Computed values

Tb2Tl intermetallic (Pmmn) by r2SCAN -> elastic stiffness constant C44 30.5 GPa, elastic stiffness constant C55 16.6 GPa, elastic stiffness constant C66 36.5 GPa